At the r²SCAN+rVV10 level, a lone O ad-atom directly on NiAl(110), with no layer in between shows a distance to the closest Al atom at the energetically most favorable site of 1.80 angstrom, an adatom height at the lowest-energy site, relative to the outermost atom of the clean surface of 1.00 angstrom, a q_Bader at the most stable adsorption site of -1.57 e and an abs(m_s) of the adatom from Hirshfeld partitioning, lowest-energy adsorption site of 0.00 Bohr magnetons.

At the r²SCAN+rVV10 level, a single Co adatom on Al(111) with Ge in a quarter of its top layer (remark: functionals disagree on its spin; the added element's arrangement is assumed) shows a d_min(adatom–Al) at the saddle point of the lowest-energy hopping path of 2.32 angstrom, an adatom height at the transition state of the easiest hop, relative to the clean surface's outermost atom of 1.54 angstrom and a Hirshfeld spin moment (absolute value) of the diffusing adatom at the top of the lowest hopping barrier of 1.75 Bohr magnetons.